Simulation summary

When aqueous [Ge(C2O4)2(OH)2]²⁻ (octahedral, singlet, ligand bound by 4 carboxyl O; ligand, in any protonation state: oxalate) is calculated with B3LYP-D4/C-PCM with 12 explicit outer waters, the average Ge–O(carboxyl) bond length is 1.957 Å, the mean Ge–OH bond distance is 1.828 Å, the number of H-bonds donated by the solute to the outer waters is 2 and the number of HOH···solute hydrogen bonds from the outer waters is 10.